Calculated properties

We ran r²SCAN+D3(BJ) on triclinic CF$_5$NS$_2$ (P-1, No. 2) (under 4 GPa pressure) and found that its lowest zone-center optical phonon frequency (negative if imaginary) is 61.74 cm-1.
When Ti4ZnPd (Cmmm) is calculated with r2SCAN, the lowest zone-center optical phonon frequency (negative if imaginary) is 62.52 cm-1.
We ran PBEsol on α-WO$_3$ (P4/ncc, No. 130) (-1.5% uniaxial deformation along [110]) and found that its lowest zone-center optical phonon frequency (negative if imaginary) is -120.8 cm-1.
We ran SG4 on hexagonal ordered ScTe$_{0.5}$Se$_{0.5}$ (P-6m2, No. 187) and found that its lowest zone-center optical phonon frequency (negative if imaginary) is 136.2 cm-1.
We ran HSE06 on tetragonal SrMgPtGe$_2$ (I-4m2, No. 119) and found that its lowest zone-center optical phonon frequency (negative if imaginary) is 75.39 cm-1.
When rhombohedral HfSn$_2$S$_6$ (R-3, No. 148) (under 1 GPa pressure) is calculated with optB88-vdW, the lowest zone-center optical phonon frequency (negative if imaginary) is 13.39 cm-1.
We ran MACE-MPA-0 (machine-learned potential) on orthorhombic In$_5$GaP$_4$Sb$_2$ (C222, No. 21) and found that its lowest zone-center optical phonon frequency (negative if imaginary) is 46.20 cm-1.
We ran r2SCAN on hexagonal SiGe$_5$ (P6$_3$mc, No. 186) and found that its lowest zone-center optical phonon frequency (negative if imaginary) is 42.88 cm-1, its lattice thermal conductivity at 300 K, averaged over x, y and z is 44.25 W/m·K, its phonon thermal conductivity κ$_{ph}$ in the plane normal to c at 300 K is 51.06 W/m·K, its c-axis κ$_{lat}$ at 300 K is 30.62 W/m·K and its average lattice thermal conductivity of the isotopically pure crystal at 300 K is 51.17 W/m·K.
When cubic La$_3$ScS (Pm-3m, No. 221) is calculated with PET-OMat-S (machine-learned potential), the lowest zone-center optical phonon frequency (negative if imaginary) is 59.93 cm-1.
When HgZnSe2 (Pmc21) is calculated with PBEsol, the lowest zone-center optical phonon frequency (negative if imaginary) is 22.82 cm-1.
When rhombohedral MnGaF$_6$ (R-3, No. 148) is calculated with CHGNet 0.3.0 (machine-learned potential), the lowest zone-center optical phonon frequency (negative if imaginary) is -363.9 cm-1.
We ran GFN1-xTB (tight binding) on tetragonal Ag$_3$CuCl$_4$ (I-42m, No. 121) and found that its lowest zone-center optical phonon frequency (negative if imaginary) is 44.40 cm-1.